Calculated properties

Compound; Case; Method; Remark; min E_seg vs. substitutional solute in bulk Ir (E_seg < 0: segregation favored) [eV]
Mg-doped Σ3 (112)[1-10] symmetric tilt grain boundary of fcc Ir; 1 solute atom per 0.72 nm²; r2SCAN; this method missed its lab check; -0.09
F at the coincidence interface of Ir(111) with N-terminated WC-type TaN(0001); one solute atom per 1.02 nm², matched at 16:13 surface cells, rotated by 13.9°, TaN strained by 2.7% and 2.7%; PBEsol; "not checked against measurements; an idealized interface, with no sites tried inside the TaN"; -3.27